First-principles data

[WC] cubic Al₁₆Ru₇Ti₆ [#225], neutral ruthenium vacancy defect (VRu) (site 1 of 2), 29-atom cell, from the pure elements (remark: doubtful: it includes the strain energy of another functional's geometry): defect formation enthalpy ΔHf = 1.34 eV
[LDA] monoclinic RuCs₄O₄ (010) surface [#12], 6.6 Å film (remark: doubtful): calculated band-gap energy = 0.40 eV